GdIn4 [P2_1/m, No. 11]; MACE-MPA-0 (machine-learned potential) (remark: without LO-TO splitting); highest-frequency Γ mode without LO–TO splitting 125 cm-1
Freon 13 (CClF3) [Cmc2_1, No. 36], at a pressure of 3 GPa; HSE06+D3; volume per atom 13.5 A^3/atom
Ru4Co2NiAl7 [C2/m]; HISS; calculated E_g 0.00 eV
Ti2Cl3Br3 [Amm2, No. 38]; r2SCAN+D3(BJ); E_form -1.79 eV per atom